[one-shot HSE06 on r2SCAN+rVV10 orbitals and geometries] substrate-free HfO2 film 5 cation layers thick, cut parallel to the (-111) plane of the monoclinic P21/c crystal, with 4 H2O taken up on each face per 44 Å² cell (remark: not checked against measurements; some molecules are loosely bound and turn easily; sensitive to the arrangement of H): ionization energy shift with respect to the bare film (referenced to the bulk band edge, average of both faces) = -1.84 eV
[one-shot HSE06 on r2SCAN+rVV10 orbitals and geometries] a free-standing (100) film of 6 cation layers cut from polar orthorhombic (Pca21) Hf0.5Zr0.5O2, polar axis c, Hf and Zr in alternate planes, with 4 H2O taken up on each face per 26 Å² cell (remark: not checked against measurements; some molecules are loosely bound and turn easily; sensitive to the arrangement of H): ionization energy shift with respect to the bare film (referenced to the bulk band edge, average of both faces) = -2.22 eV
[one-shot HSE06 on r2SCAN+rVV10 orbitals and geometries] substrate-free ZrO2 film 8 cation layers thick, cut parallel to the (110) plane of the monoclinic P21/c crystal, with 1 HF taken up on each face per 39 Å² cell (remark: not checked against measurements; sensitive to the arrangement of H): ionization energy shift with respect to the bare film (referenced to the bulk band edge, average of both faces) = 1.57 eV